First-principles data

We ran r2SCAN on triclinic ErWO₄Br in No. 2 and found that its effective electron mass along a direction 24° from [010] is 1.4 m_0, its me* (22° from a*) is 1.8 m_0 and its electron effective mass at 15° from [011] is 2.3 m_0.

When TlCuInF6 in Imma is calculated with r2SCAN, the electron effective mass along the c axis is 2.8 m_0, the me* along a is 3.1 m_0 and the electron effective mass along b is 4.0 m_0.